Relaxed structures from a DFT study of these cases:
- a Si dangling bond (backed by three O) with added S near the interface of SiO2 on the polar faces of 4H-SiC
- a Si dangling bond (backed by three O) near the interface of SiO2 on the polar faces of 4H-SiC

They can include metastable forms and reference structures, such as a clean host or a free molecule. Learned potentials proposed many of the starting structures, and made any amorphous part.

A periodic cell (C91H7O63SSi120, net moment 1 μB), relaxed in r2SCAN:
282
Lattice="11.0972 0 0 -0.4268 11.089 0 -0.8096 0.6209 25.9901" pbc="T T T"
C 4.056 4.628 0.502
C 4.928 1.627 0.642
C 3.165 7.62 0.62
C 7.955 1.036 0.731
C 0.966 5.296 0.722
C 6.152 6.858 0.694
C 8.27 9.023 0.695
C 10.845 0.107 0.756
C 1.881 2.377 0.754
C 10.008 3.046 0.778
C 7.028 3.885 0.773
C 9.178 6.062 0.809
C 0.178 8.284 0.796
C 5.298 9.811 0.777
C 2.312 10.555 0.752
Si 3.621 2.892 1.229
Si 2.749 5.847 1.164
Si 6.59 2.17 1.343
Si 5.733 5.125 1.289
Si 7.847 7.317 1.346
Si 4.872 8.08 1.326
Si 1.89 8.813 1.336
Si 7.028 10.316 1.264
Si 1.454 0.656 1.373
Si 0.6 3.574 1.377
Si 8.732 4.313 1.384
Si -0.231 6.58 1.429
Si 9.977 9.495 1.37
Si 4.028 11.037 1.356
Si 9.627 1.36 1.488
C 2.746 5.839 3.121
C 6.589 2.147 3.231
C 3.615 2.893 3.158
C 5.723 5.107 3.191
C 7.87 7.315 3.229
C 4.873 8.068 3.211
C 1.9 8.801 3.226
C 7.029 10.307 3.186
C 4.029 11.031 3.236
C 1.463 0.664 3.254
C 9.597 1.384 3.324
C 0.614 3.605 3.257
C 8.731 4.352 3.258
C -0.226 6.568 3.284
C 9.995 9.517 3.253
Si 5.305 3.383 3.838
Si 2.336 4.121 3.817
Si 4.444 6.337 3.819
Si 1.492 7.068 3.847
Si 6.586 8.567 3.832
Si 6.166 0.425 3.856
Si 3.18 1.174 3.852
Si 0.205 1.891 3.915
Si 8.293 2.628 3.886
Si 10.44 4.84 3.887
Si 7.433 5.59 3.85
Si 9.577 7.8 3.884
Si 3.601 9.302 3.861
Si 0.614 10.022 3.875
Si 8.721 10.747 3.893
C 5.308 3.378 5.741
C 2.338 4.122 5.731
C 7.437 5.593 5.743
C 4.449 6.34 5.726
C 1.489 7.07 5.744
C 6.585 8.563 5.733
C 6.165 0.414 5.751
C 3.179 1.17 5.757
C 0.196 1.894 5.791
C 8.292 2.629 5.767
C 10.438 4.846 5.767
C 9.58 7.804 5.767
C 3.603 9.301 5.757
C 0.617 10.027 5.771
C 8.719 10.752 5.775
Si 1.477 0.666 6.402
Si 9.574 1.393 6.385
Si 6.581 2.135 6.377
Si 3.608 2.89 6.385
Si 0.635 3.626 6.38
Si 8.723 4.359 6.372
Si 5.725 5.108 6.36
Si 2.758 5.841 6.381
Si -0.221 6.576 6.371
Si 7.86 7.325 6.362
Si 4.88 8.064 6.37
Si 1.903 8.795 6.388
Si 10.006 9.529 6.397
Si 7.01 10.275 6.394
Si 4.032 11.024 6.389
C 5.722 5.112 8.246
C -0.217 6.581 8.248
C 7.858 7.332 8.239
C 1.475 0.671 8.292
C 9.573 1.392 8.259
C 6.577 2.127 8.262
C 3.61 2.886 8.286
C 0.64 3.628 8.26
C 8.726 4.358 8.25
C 2.755 5.841 8.281
C 4.882 8.064 8.267
C 1.903 8.797 8.28
C 10.007 9.536 8.282
C 7.01 10.28 8.287
C 4.031 11.021 8.287
Si 6.988 3.859 8.843
Si 9.158 6.115 8.832
Si 7.87 0.918 8.919
Si 4.878 1.653 8.942
Si 1.906 2.402 8.928
Si 10.035 3.107 8.854
Si 4.029 4.609 8.922
Si 1.049 5.347 8.915
Si 6.16 6.831 8.893
Si 3.185 7.566 8.92
Si 0.193 8.301 8.903
Si 8.292 9.046 8.907
Si 5.304 9.784 8.925
Si 2.327 10.523 8.918
Si -0.668 11.267 8.911
C 10.046 3.097 10.716
C 6.98 3.851 10.695
C 9.158 6.121 10.681
C 7.873 0.924 10.831
C 1.905 2.411 10.837
C 4.034 4.611 10.832
C 1.048 5.345 10.826
C 6.162 6.831 10.792
C 3.189 7.569 10.827
C 0.188 8.297 10.794
C 8.291 9.047 10.803
C 5.305 9.785 10.831
C 2.323 10.526 10.807
C -0.672 11.276 10.804
C 4.876 1.653 10.874
Si 8.728 4.357 11.113
Si 1.469 0.677 11.417
Si 5.767 5.095 11.402
Si -0.262 6.563 11.406
Si 7.877 7.301 11.399
Si 1.891 8.8 11.423
Si 10.009 9.545 11.404
Si 7.015 10.281 11.449
Si 9.583 1.428 11.46
Si 6.601 2.166 11.46
Si 3.598 2.904 11.512
Si 0.599 3.623 11.464
Si 2.76 5.846 11.467
Si 4.897 8.06 11.474
Si 4.017 11 11.485
C 8.734 4.342 12.837
C 1.474 0.679 13.275
C 5.811 5.084 13.285
C -0.289 6.536 13.31
C 7.896 7.274 13.297
C 1.87 8.798 13.295
C 10.011 9.561 13.274
C 7.016 10.283 13.34
C 9.581 1.455 13.44
C 6.616 2.179 13.395
C 0.559 3.627 13.417
C 2.779 5.862 13.376
C 4.914 8.056 13.421
C 4.015 10.983 13.407
C 3.58 2.925 13.483
Si 7.633 5.441 13.813
Si 8.352 2.882 13.895
Si 10.192 4.796 13.865
Si 4.551 6.299 13.946
Si 1.416 7.077 13.911
Si 9.592 7.818 13.861
Si 0.613 10.047 13.894
Si 8.725 10.781 13.94
Si 6.163 0.431 13.974
Si 3.16 1.149 13.975
Si 0.223 1.875 14.003
Si 5.349 3.417 13.985
Si 6.658 8.53 13.978
Si 3.547 9.219 14.035
Si 2.236 4.2 14.059
C 8.717 4.411 15.162
H 1.253 7.159 15.357
O 9.537 7.953 15.493
O 0.662 10.212 15.542
O 6.044 0.444 15.592
O 2.957 1.023 15.608
O 5.539 3.632 15.618
O 4.791 6.157 15.579
O 6.988 8.572 15.613
O 3.291 8.945 15.645
O 8.732 10.529 15.575
O 0.43 1.66 15.666
O 1.95 4.494 15.671
Si 8.487 9.018 16.144
Si 1.529 0.541 16.232
H 8.698 4.45 16.248
Si 5.17 4.906 16.554
Si 6.23 0.774 17.148
H 10.399 1.725 17.087
Si 2.384 5.126 17.11
O 2.467 6.741 17.105
Si 3.08 8.248 17.109
O 7.451 1.82 17.297
O 3.848 4.508 17.39
O 6.217 5.294 17.725
O 4.569 8.249 17.72
O 8.761 8.969 17.712
O 4.896 1.474 17.764
O 1.223 11.493 17.833
O 10.011 1.502 17.946
O 6.126 10.445 17.876
O 2.087 9.089 18.074
O 1.481 4.583 18.344
Si 8.614 2.154 18.371
O 8.759 3.775 18.495
Si 5.592 9.101 18.613
O 8.944 6.484 18.688
Si 8.389 7.99 18.938
Si 1.47 10.31 18.943
O 6.774 8.076 19.034
Si 4.527 2.215 19.161
O 2.957 2.577 19.268
Si 5.873 5.041 19.331
O 5.425 3.503 19.47
Si 8.725 5.072 19.465
O 0.051 10.004 19.642
Si 1.847 3.674 19.65
O 8.146 1.461 19.761
O 4.853 9.577 19.954
O 7.262 5.191 20.142
O 0.495 2.966 20.196
S 4.461 6.31 20.229
O 2.49 10.652 20.177
O 4.936 1.167 20.311
O 9.036 8.58 20.282
O 9.822 4.873 20.629
Si 4.043 10.759 20.673
Si 10.082 9.689 20.814
O 2.398 4.589 20.905
Si 8.648 1.162 21.264
Si -0.538 3.591 21.296
O 9.243 10.989 21.296
O 9.484 2.479 21.726
O 1.043 6.676 21.756
O -0.233 9.021 22.068
O 7.33 0.915 22.192
Si 1.627 5.224 22.195
O 4.511 10.643 22.221
O 0.382 4.197 22.509
Si 0.19 7.631 22.752
Si 5.61 11.507 23.061
O 9.959 6.795 23.199
O 2.51 5.487 23.523
O 5.206 1.554 23.823
O 1.141 7.913 24.039
O 8.824 4.46 24.097
O 4.116 3.694 24.223
O 9.758 2.03 24.312
O 5.071 5.986 24.311
O 3.932 8.182 24.263
O 6.674 8.241 24.274
O 2.38 10.114 24.329
O 8.704 10.372 24.327
O 6.157 10.647 24.302
O -0.007 11.236 24.327
O 2.613 1.584 24.364
Si 9.583 5.876 24.468
Si 3.675 5.167 24.608
Si 4.07 2.198 24.747
Si 5.315 7.509 24.814
Si 2.437 8.559 24.76
Si 7.312 9.665 24.832
Si 1.492 11.317 24.899
Si 9.626 11.623 24.882
Si 8.79 3.12 25.041
O 7.437 2.139 25.321
O -0.1 5.662 25.281
O 8.544 6.764 25.351
H 0.989 3.009 25.648
H 6.249 4.493 25.668
H -0.652 8.858 25.691
H 4.456 10.443 25.674

A periodic cell (C91H7O63SSi120, charge +1), relaxed in r2SCAN:
282
Lattice="11.0972 0 0 -0.4268 11.089 0 -0.8096 0.6209 25.9901" pbc="T T T"
C 4.062 4.631 0.498
C 4.933 1.631 0.638
C 3.172 7.623 0.615
C 7.963 1.039 0.722
C 1.887 2.38 0.749
C 0.971 5.296 0.712
C 6.161 6.86 0.689
C 8.279 9.025 0.69
C 2.319 10.558 0.747
C 10.852 0.109 0.751
C 10.014 3.048 0.773
C 7.033 3.886 0.767
C 9.187 6.062 0.799
C 0.186 8.287 0.791
C 5.305 9.813 0.772
Si 3.627 2.896 1.224
Si 2.757 5.853 1.159
Si 6.594 2.172 1.337
Si 5.738 5.129 1.284
Si 7.853 7.323 1.341
Si 4.878 8.083 1.321
Si 1.899 8.818 1.331
Si 7.033 10.32 1.257
Si 1.46 0.659 1.368
Si 0.604 3.575 1.373
Si 8.737 4.313 1.379
Si -0.223 6.588 1.426
Si 9.983 9.499 1.366
Si 4.034 11.041 1.351
Si 9.634 1.362 1.484
C 2.752 5.84 3.117
C 6.597 2.148 3.226
C 3.622 2.895 3.155
C 5.731 5.109 3.187
C 7.879 7.316 3.225
C 4.88 8.069 3.207
C 1.908 8.803 3.222
C 10.003 9.519 3.249
C 7.037 10.309 3.181
C 4.037 11.033 3.232
C 1.47 0.666 3.251
C 9.604 1.385 3.321
C 0.621 3.606 3.253
C 8.738 4.354 3.253
C -0.219 6.569 3.279
Si 3.186 1.177 3.849
Si 5.31 3.385 3.835
Si 2.342 4.124 3.813
Si 7.439 5.592 3.847
Si 4.45 6.34 3.816
Si 1.5 7.072 3.844
Si 6.592 8.57 3.828
Si 6.171 0.427 3.853
Si 0.211 1.894 3.913
Si 8.299 2.631 3.882
Si 10.446 4.842 3.884
Si 9.583 7.804 3.881
Si 3.608 9.305 3.857
Si 0.621 10.025 3.872
Si 8.727 10.75 3.89
C 6.173 0.415 5.748
C 5.316 3.378 5.737
C 2.346 4.123 5.728
C 7.444 5.594 5.74
C 4.456 6.341 5.722
C 1.496 7.071 5.741
C 6.593 8.563 5.729
C 3.187 1.17 5.754
C 0.203 1.895 5.789
C 8.299 2.629 5.764
C 10.445 4.847 5.764
C 9.588 7.805 5.764
C 3.61 9.302 5.754
C 0.625 10.028 5.768
C 8.727 10.753 5.772
Si 1.485 0.666 6.401
Si 9.582 1.393 6.384
Si 6.589 2.135 6.375
Si 3.616 2.89 6.384
Si 0.643 3.626 6.379
Si 8.731 4.358 6.37
Si 5.733 5.108 6.359
Si 2.766 5.841 6.38
Si -0.212 6.575 6.369
Si 7.868 7.324 6.361
Si 4.888 8.064 6.368
Si 1.911 8.795 6.387
Si 10.015 9.529 6.396
Si 7.019 10.275 6.393
Si 4.04 11.023 6.388
C 8.732 4.358 8.248
C 5.728 5.112 8.243
C -0.21 6.582 8.246
C 7.864 7.333 8.237
C 1.481 0.672 8.291
C 9.579 1.392 8.257
C 6.583 2.127 8.259
C 3.616 2.887 8.284
C 0.647 3.629 8.259
C 2.761 5.843 8.278
C 4.889 8.065 8.264
C 1.909 8.798 8.278
C 10.013 9.537 8.281
C 7.016 10.28 8.285
C 4.037 11.022 8.286
Si 6.995 3.857 8.843
Si 9.166 6.114 8.832
Si 7.877 0.917 8.921
Si 4.886 1.652 8.944
Si 1.914 2.401 8.93
Si 10.042 3.106 8.856
Si 4.037 4.608 8.923
Si 1.057 5.347 8.916
Si 6.167 6.831 8.894
Si 3.192 7.565 8.921
Si 0.201 8.301 8.905
Si 8.3 9.046 8.908
Si 5.312 9.783 8.926
Si 2.335 10.523 8.919
Si -0.66 11.266 8.913
C 10.052 3.096 10.717
C 6.984 3.851 10.693
C 9.163 6.122 10.68
C 7.879 0.925 10.831
C 1.91 2.412 10.836
C 4.039 4.612 10.831
C 1.053 5.345 10.825
C 6.167 6.832 10.79
C 3.194 7.57 10.826
C 0.193 8.297 10.794
C 8.296 9.047 10.802
C 5.31 9.785 10.83
C 2.328 10.526 10.806
C -0.667 11.277 10.804
C 4.881 1.654 10.873
Si 8.73 4.36 11.114
Si 1.473 0.679 11.421
Si 5.77 5.097 11.405
Si -0.258 6.565 11.411
Si 7.881 7.303 11.402
Si 1.895 8.803 11.428
Si 10.012 9.546 11.409
Si 9.586 1.429 11.466
Si 6.605 2.168 11.465
Si 3.602 2.906 11.517
Si 0.603 3.625 11.469
Si 2.764 5.848 11.47
Si 4.901 8.063 11.478
Si 7.019 10.283 11.453
Si 4.021 11.002 11.49
C 8.742 4.339 12.838
C 1.479 0.68 13.276
C 5.818 5.083 13.284
C -0.284 6.536 13.311
C 7.902 7.273 13.297
C 1.876 8.799 13.297
C 10.017 9.56 13.276
C 7.021 10.282 13.34
C 9.586 1.454 13.441
C 6.622 2.179 13.395
C 0.565 3.626 13.415
C 2.785 5.862 13.376
C 4.92 8.055 13.419
C 4.02 10.983 13.408
C 3.586 2.926 13.484
Si 7.638 5.441 13.818
Si 8.357 2.882 13.901
Si 10.196 4.796 13.869
Si 4.556 6.3 13.949
Si 1.42 7.079 13.915
Si 9.596 7.819 13.867
Si 0.618 10.048 13.9
Si 8.729 10.78 13.947
Si 6.168 0.431 13.98
Si 3.165 1.15 13.98
Si 0.228 1.876 14.009
Si 5.355 3.418 13.99
Si 6.662 8.53 13.982
Si 3.552 9.22 14.041
Si 2.239 4.202 14.063
C 8.721 4.412 15.164
H 1.254 7.161 15.36
O 9.539 7.953 15.497
O 0.667 10.215 15.544
O 6.049 0.439 15.595
O 2.961 1.023 15.61
O 5.551 3.635 15.618
O 4.798 6.157 15.577
O 6.99 8.57 15.613
O 3.298 8.946 15.648
O 8.735 10.526 15.578
O 0.436 1.663 15.667
O 1.943 4.498 15.668
Si 1.533 0.544 16.239
Si 8.488 9.016 16.152
H 8.702 4.452 16.25
Si 5.174 4.906 16.557
H 10.408 1.749 17.104
Si 2.384 5.129 17.109
O 2.468 6.743 17.096
Si 3.082 8.248 17.115
Si 6.234 0.767 17.154
O 7.457 1.811 17.298
O 3.845 4.501 17.376
O 6.213 5.298 17.73
O 4.571 8.239 17.725
O 8.755 8.966 17.718
O 4.897 1.468 17.762
O 1.226 11.496 17.837
O 6.123 10.436 17.88
O 10.017 1.519 17.959
O 2.091 9.094 18.076
O 1.483 4.588 18.343
Si 8.611 2.159 18.378
O 8.739 3.78 18.502
Si 5.588 9.095 18.623
O 8.937 6.484 18.696
Si 8.385 7.99 18.95
Si 1.47 10.311 18.948
O 6.771 8.074 19.048
Si 4.532 2.21 19.16
O 2.963 2.581 19.266
Si 5.859 5.041 19.335
O 5.437 3.494 19.464
Si 8.71 5.075 19.476
Si 1.855 3.679 19.644
O 0.047 10.006 19.637
O 8.145 1.463 19.766
O 4.842 9.571 19.959
O 0.506 2.98 20.201
O 7.245 5.202 20.152
S 4.403 6.281 20.194
O 2.484 10.653 20.186
O 4.936 1.163 20.312
O 9.036 8.582 20.29
O 9.811 4.874 20.635
Si 4.039 10.757 20.678
Si 10.083 9.694 20.814
O 2.416 4.6 20.901
Si 8.653 1.166 21.267
Si -0.534 3.598 21.296
O 9.246 10.992 21.3
O 9.495 2.481 21.728
O 1.054 6.688 21.75
O -0.226 9.031 22.068
O 7.337 0.92 22.199
Si 1.636 5.238 22.192
O 4.513 10.645 22.225
O 0.393 4.21 22.503
Si 0.198 7.641 22.745
Si 5.615 11.509 23.058
O 9.968 6.8 23.193
O 2.518 5.5 23.521
O 5.215 1.555 23.827
O 1.146 7.917 24.037
O 8.831 4.463 24.093
O 4.12 3.698 24.219
O 9.766 2.032 24.31
O 5.083 5.986 24.31
O 3.941 8.182 24.26
O 6.687 8.238 24.273
O 2.393 10.118 24.327
O 8.712 10.372 24.324
O 6.16 10.646 24.302
O 0.001 11.234 24.323
O 2.616 1.589 24.361
Si 9.59 5.879 24.456
Si 3.684 5.172 24.6
Si 4.075 2.201 24.739
Si 5.325 7.511 24.806
Si 2.446 8.561 24.751
Si 7.319 9.667 24.823
Si 1.5 11.319 24.891
Si 9.634 11.624 24.873
Si 8.798 3.121 25.033
O 7.444 2.139 25.318
O -0.095 5.672 25.279
O 8.557 6.768 25.349
H 0.996 3.013 25.644
H 6.255 4.494 25.663
H -0.643 8.86 25.686
H 4.463 10.445 25.669

A periodic cell (C91H7O63SSi120, charge +3), relaxed in r2SCAN:
282
Lattice="11.0972 0 0 -0.4268 11.089 0 -0.8096 0.6209 25.9901" pbc="T T T"
C 4.076 4.634 0.49
C 4.942 1.633 0.632
C 3.185 7.623 0.608
C 10.864 0.11 0.745
C 7.977 1.042 0.709
C 1.898 2.381 0.743
C 0.986 5.295 0.703
C 6.175 6.862 0.686
C 8.291 9.028 0.685
C 2.331 10.559 0.74
C 10.026 3.05 0.764
C 7.044 3.886 0.762
C 9.204 6.061 0.783
C 0.199 8.288 0.784
C 5.315 9.815 0.766
Si 3.636 2.898 1.22
Si 2.77 5.859 1.158
Si 6.602 2.174 1.332
Si 5.752 5.133 1.284
Si 7.865 7.329 1.337
Si 4.89 8.087 1.318
Si 1.911 8.821 1.326
Si 7.042 10.323 1.252
Si 4.042 11.043 1.346
Si 1.47 0.66 1.363
Si 0.614 3.575 1.37
Si 8.748 4.314 1.374
Si -0.211 6.593 1.422
Si 9.994 9.502 1.362
Si 9.645 1.364 1.479
C 3.631 2.896 3.15
C 2.762 5.84 3.112
C 1.48 0.666 3.246
C 6.607 2.146 3.219
C 0.63 3.607 3.248
C 8.747 4.354 3.247
C 5.74 5.108 3.183
C 7.891 7.315 3.218
C 4.89 8.069 3.203
C 1.917 8.803 3.217
C 10.013 9.519 3.245
C 7.047 10.309 3.176
C 4.046 11.033 3.228
C 9.614 1.386 3.316
C -0.209 6.568 3.272
Si 3.193 1.178 3.846
Si 5.318 3.385 3.832
Si 2.35 4.125 3.811
Si 7.447 5.593 3.845
Si 4.458 6.341 3.815
Si 1.509 7.074 3.842
Si 6.6 8.572 3.825
Si 6.178 0.427 3.851
Si 0.219 1.894 3.91
Si 8.307 2.631 3.879
Si 10.453 4.843 3.881
Si 9.591 7.807 3.88
Si 3.616 9.307 3.855
Si 0.629 10.027 3.87
Si 8.735 10.751 3.887
C 6.18 0.413 5.745
C 5.323 3.377 5.733
C 2.353 4.122 5.725
C 7.451 5.593 5.737
C 4.463 6.34 5.719
C 1.503 7.07 5.738
C 6.6 8.562 5.725
C 3.194 1.169 5.751
C 0.21 1.894 5.786
C 8.306 2.628 5.761
C 10.452 4.846 5.761
C 9.595 7.804 5.761
C 3.618 9.3 5.751
C 0.632 10.027 5.766
C 8.734 10.751 5.77
Si 1.493 0.663 6.4
Si 9.59 1.391 6.383
Si 6.597 2.131 6.375
Si 3.624 2.887 6.383
Si 0.65 3.623 6.378
Si 8.738 4.356 6.369
Si 5.741 5.105 6.357
Si 2.774 5.838 6.378
Si -0.205 6.573 6.368
Si 7.876 7.322 6.36
Si 4.896 8.061 6.367
Si 1.919 8.793 6.386
Si 10.023 9.527 6.396
Si 7.027 10.273 6.393
Si 4.048 11.021 6.387
C 8.735 4.357 8.247
C 5.731 5.112 8.242
C -0.207 6.582 8.245
C 7.867 7.332 8.236
C 1.484 0.671 8.29
C 9.581 1.39 8.257
C 6.586 2.126 8.259
C 3.619 2.886 8.283
C 0.649 3.628 8.258
C 2.765 5.842 8.276
C 4.893 8.064 8.263
C 1.912 8.797 8.277
C 10.016 9.536 8.28
C 7.019 10.279 8.285
C 4.041 11.021 8.285
Si 6.999 3.854 8.845
Si 9.171 6.111 8.832
Si 7.881 0.914 8.924
Si 4.891 1.649 8.947
Si 1.919 2.397 8.931
Si 10.045 3.103 8.857
Si 4.042 4.605 8.924
Si 1.061 5.344 8.916
Si 6.172 6.828 8.896
Si 3.197 7.564 8.92
Si 0.206 8.298 8.908
Si 8.305 9.043 8.91
Si 5.316 9.78 8.928
Si 2.34 10.52 8.92
Si -0.655 11.263 8.916
C 10.05 3.092 10.717
C 6.982 3.849 10.696
C 9.162 6.12 10.68
C 7.878 0.923 10.834
C 1.912 2.411 10.835
C 4.04 4.611 10.831
C 1.052 5.344 10.822
C 6.167 6.83 10.792
C 3.194 7.57 10.823
C 0.194 8.297 10.796
C 8.297 9.045 10.803
C 5.31 9.785 10.832
C 2.329 10.527 10.806
C -0.667 11.275 10.807
C 4.881 1.653 10.875
Si 8.725 4.361 11.119
Si 1.471 0.68 11.426
Si 5.768 5.098 11.412
Si -0.262 6.565 11.413
Si 7.879 7.303 11.408
Si 1.894 8.806 11.432
Si 10.01 9.546 11.418
Si 9.582 1.427 11.475
Si 6.603 2.168 11.474
Si 3.602 2.908 11.521
Si 0.598 3.623 11.464
Si 2.761 5.851 11.466
Si 4.898 8.064 11.48
Si 7.018 10.281 11.457
Si 4.019 11.003 11.495
C 8.741 4.332 12.842
C 1.477 0.677 13.28
C 5.818 5.082 13.294
C -0.287 6.533 13.312
C 7.902 7.268 13.301
C 1.878 8.8 13.301
C 10.015 9.556 13.286
C 7.021 10.274 13.341
C 9.581 1.446 13.448
C 6.619 2.176 13.41
C 0.557 3.618 13.398
C 2.781 5.862 13.366
C 4.915 8.053 13.42
C 4.018 10.983 13.412
C 3.586 2.927 13.492
Si 7.638 5.44 13.826
Si 8.355 2.878 13.91
Si 10.195 4.794 13.871
Si 4.547 6.3 13.947
Si 1.415 7.081 13.91
Si 9.593 7.815 13.88
Si 0.615 10.047 13.908
Si 6.168 0.422 13.982
Si 3.159 1.15 13.989
Si 0.221 1.873 14.011
Si 5.355 3.42 14.007
Si 2.225 4.2 14.033
Si 6.655 8.525 13.984
Si 3.552 9.223 14.048
Si 8.725 10.772 13.964
C 8.725 4.409 15.171
H 1.244 7.174 15.352
O 9.525 7.943 15.511
O 6.063 0.395 15.596
O 2.946 1.028 15.618
O 5.562 3.653 15.642
O 1.876 4.515 15.624
O 4.76 6.158 15.584
O 6.969 8.555 15.616
O 0.663 10.212 15.553
O 8.721 10.508 15.596
O 0.419 1.663 15.671
O 3.319 8.962 15.663
Si 1.517 0.545 16.245
Si 8.464 8.995 16.165
H 8.711 4.453 16.258
Si 5.113 4.909 16.564
Si 2.335 5.157 17.035
H 10.362 1.855 17.096
O 2.422 6.758 17.072
Si 3.058 8.255 17.114
Si 6.209 0.72 17.154
O 7.438 1.749 17.331
O 3.764 4.468 17.335
O 4.859 1.449 17.71
O 8.684 8.934 17.74
O 6.04 5.344 17.83
O 4.52 8.149 17.786
O 1.204 11.503 17.848
O 6.024 10.399 17.922
O 10.025 1.726 17.995
O 2.076 9.103 18.08
O 1.43 4.627 18.282
Si 8.551 2.183 18.417
O 8.502 3.804 18.613
Si 5.512 9.056 18.669
O 8.811 6.468 18.786
Si 8.309 7.995 18.997
Si 1.429 10.306 18.953
Si 4.494 2.123 19.124
O 6.7 8.067 19.128
O 2.935 2.568 19.23
Si 5.71 4.948 19.389
O 5.394 3.398 19.491
Si 1.845 3.684 19.508
Si 8.529 5.092 19.587
O -0.008 9.992 19.607
O 8.152 1.437 19.796
O 4.725 9.48 20
O 0.535 3.103 20.193
S 3.874 5.993 20.237
O 2.41 10.637 20.225
O 4.89 1.083 20.267
O 7.032 5.268 20.252
O 8.99 8.59 20.321
O 9.67 4.869 20.717
Si 3.973 10.704 20.709
O 2.61 4.746 20.763
Si 10.061 9.689 20.815
Si 8.669 1.159 21.294
Si -0.548 3.64 21.295
O 9.253 10.987 21.337
O 9.563 2.46 21.727
O 1.093 6.725 21.698
O -0.215 9.034 22.052
O 7.344 0.94 22.218
Si 1.695 5.318 22.186
O 4.503 10.652 22.238
O 0.51 4.24 22.415
Si 0.219 7.657 22.731
Si 5.618 11.512 23.065
O 10.015 6.774 23.169
O 2.607 5.544 23.468
O 5.228 1.567 23.829
O 1.183 7.903 24.009
O 8.877 4.455 24.072
O 4.102 3.696 24.199
O 9.787 2.029 24.303
O 5.128 5.978 24.309
O 3.961 8.165 24.253
O 6.712 8.235 24.27
O 2.409 10.113 24.32
O 8.72 10.375 24.316
O 6.162 10.639 24.3
O 0.013 11.221 24.316
O 2.624 1.584 24.351
Si 9.617 5.877 24.447
Si 3.728 5.177 24.606
Si 4.078 2.2 24.736
Si 2.469 8.559 24.745
Si 5.352 7.51 24.804
Si 7.331 9.67 24.818
Si 1.512 11.313 24.883
Si 9.649 11.619 24.866
Si 8.818 3.118 25.025
O 7.462 2.136 25.31
O -0.067 5.685 25.272
O 8.579 6.761 25.338
H 1.007 3.011 25.638
H 6.271 4.493 25.658
H -0.631 8.863 25.678
H 4.475 10.445 25.663
